Calculated properties

As on N's site next to Sc on Ga's site in wurtzite GaN (P63mc) (charge +2, spin 1, about Cs symmetry, nucleus: Ga with 4 N at 1.92 to 1.97 Å, 5.01 Å from the atom with the most spin, mean of 2 alike) was studied in HSE (remark: rough, as it's sensitive to the k-mesh; the isotropic part lacks core polarization), where its ⁶⁹Ga isotropic hyperfine coupling equals -10.8 MHz and its ⁶⁹Ga anisotropic hyperfine parameter b (A∥ = a + 2b) equals 2.47 MHz.